monoclinic ordered HfTa$_{0.5}$Nb$_{0.5}$C$_2$ (C2/m, No. 12), (010) facet, film 4.8 angstroms in thickness / AM05 / density of states within about 0.2 eV of the Fermi level 0.552 states/eV per atom
hexagonal Pb$_2$W (P6$_2$22, No. 180) / DFT-PBEsol / density of states within about 0.2 eV of the Fermi level 0.621 states/eV per atom
monoclinic Mo$_6$C$_5$ (C2/m, No. 12), (110) facet, film 8.8 angstroms in thickness / DFT-r2SCAN / density of states within about 0.2 eV of the Fermi level 0.411 states/eV per atom
Pt2GeSi (Pmc21), (010) surface, 18.0 Å film / DFT-PBEsol (remark: doubtful) / density of states within about 0.2 eV of the Fermi level 0.374 states/eV per atom
trigonal FeLiSSe (P3m1, No. 156), (11-20) facet, film 5.3 angstroms in thickness / DFT-PBEsol (remark: doubtful) / density of states within about 0.2 eV of the Fermi level 1.264 states/eV per atom
FeSi-type CrSi, (001) facet, film 6.8 angstroms in thickness / DFT (LDA) (remark: doubtful) / density of states within about 0.2 eV of the Fermi level 0.898 states/eV per atom
trigonal CrMo$_3$N$_4$ (P-3m1, No. 164) / DFT (LDA) (remark: doubtful) / density of states within about 0.2 eV of the Fermi level 0.511 states/eV per atom
cubic ordered In$_{0.5}$Ga$_{0.5}$ (Pm-3m, No. 221), (110) facet, film 10.0 angstroms in thickness / DFT-r2SCAN / density of states within about 0.2 eV of the Fermi level 0.433 states/eV per atom
LuIn3 (Pm-3m), (111) surface, 7.8 Å film / DFT-PBEsol (remark: doubtful) / density of states within about 0.2 eV of the Fermi level 0.569 states/eV per atom
RuGe$_2$, (111)-cut slab, about 14 Å thick, with silicon in place of the outermost germanium / DFT-PBE / density of states within about 0.2 eV of the Fermi level 0.678 states/eV per atom
Au, (111)-cut slab, about 13 Å thick, with tungsten in place of the outermost gold / DFT-PBEsol (remark: doubtful) / density of states within about 0.2 eV of the Fermi level 0.618 states/eV per atom
orthorhombic CuSe$_2$ (Pnnm, No. 58) / DFT-PBEsol / density of states within about 0.2 eV of the Fermi level 0.495 states/eV per atom
orthorhombic Mo$_2$W (Fmmm, No. 69), (001) facet, film 6.7 angstroms in thickness / DFT-PBE / density of states within about 0.2 eV of the Fermi level 0.989 states/eV per atom
trigonal NiCo$_2$ (P-3m1, No. 164), (0001) facet, film 18.0 angstroms in thickness / vdW-DF2 / density of states within about 0.2 eV of the Fermi level 1.070 states/eV per atom / spin polarisation near the Fermi level -72.69 % / largest spin moment on one atom 1.697 μB
tetragonal Pd$_2$CaAs$_2$ (I4/mmm, No. 139), (100) facet, film 6.4 angstroms in thickness / DFT (LDA) (remark: doubtful) / density of states within about 0.2 eV of the Fermi level 0.411 states/eV per atom
tetragonal CoSe (P4/nmm, No. 129), 2D sheet, 3 monolayers / PBE+D3(BJ) (remark: doubtful: the average over energy may be far from the value at the Fermi level itself, and can even change the other way) / density of states within about 0.2 eV of the Fermi level 1.167 states/eV per atom
TiS2 (P-3m1), sheet, 5 layers / LDA (VWN) / density of states within about 0.2 eV of the Fermi level 0.199 states/eV per atom
FePtNi (P3m1), (11-20) surface, 6.7 Å film / DFT-PBE / density of states within about 0.2 eV of the Fermi level 0.981 states/eV per atom / spin polarisation near the Fermi level -51.05 % / largest spin moment on one atom 3.060 μB
bcc Fe, (110) facet, film 22.0 angstroms in thickness / optB88-vdW / density of states within about 0.2 eV of the Fermi level 1.029 states/eV per atom / spin polarisation near the Fermi level 25.51 % / largest spin moment on one atom 2.618 μB
LiIr3 (Imm2) / optB88-vdW / density of states within about 0.2 eV of the Fermi level 0.706 states/eV per atom / mean Fermi velocity 4.510 10⁵ m/s
Li3N-type Na$_3$N / DFT-PBEsol (remark: doubtful) / density of states within about 0.2 eV of the Fermi level 0.101 states/eV per atom
simple cubic Ge (Pm-3m, No. 221) / DFT (LDA) / density of states within about 0.2 eV of the Fermi level 0.450 states/eV per atom / mean Fermi velocity 14.54 10⁵ m/s
orthorhombic W$_3$V (Cmmm, No. 65), (010) facet, film 8.9 angstroms in thickness / r2SCAN+SOC / density of states within about 0.2 eV of the Fermi level 0.752 states/eV per atom
hexagonal SnCu$_3$ (P6$_3$/mmc, No. 194), (0001) facet, film 6.3 angstroms in thickness / DFT-r2SCAN (remark: doubtful: the k-mesh, or the interpolation on it, may be too coarse) / density of states within about 0.2 eV of the Fermi level 0.396 states/eV per atom